{"compound": "Cu(C₃H₄N₂)(OH)(H₂O)₃⁺ (aq)", "system": "square pyramidal, doublet, ligand bound by 1 ring N, protonated at ring N; ligand, in any protonation state: pyrazole", "method": "ωB97M-V/SMD//B3LYP-D4 with no outer waters", "Cu charge in Knizia's intrinsic atomic orbital scheme [e]": 1.40, "intrinsic atomic orbital charge on the pyrazole ligand [e]": 0.12, "average H2O ligand charge (IAO) [e]": 0.07, "q_IAO(OH ligand) [e]": -0.74, "q_IAO(most positive H) [e]": 0.439, "net spin population (α − β) on Cu": 0.72}
{"compound": "[Cu(C₆H₄O₂)(OH)(H₂O)]⁻(aq)", "system": "square planar, doublet, ligand bound by 2 phenolic O; ligand, in any protonation state: catecholate", "method": "ωB97M-V/SMD//B3LYP-D4 with no outer waters", "Cu charge in Knizia's intrinsic atomic orbital scheme [e]": 1.38, "intrinsic atomic orbital charge on the catecholate ligand [e]": -1.65, "net IAO charge on the coordinated water molecule [e]": 0.08, "q_IAO(OH ligand) [e]": -0.81, "q_IAO(most positive H) [e]": 0.434, "net spin population (α − β) on Cu": 0.70}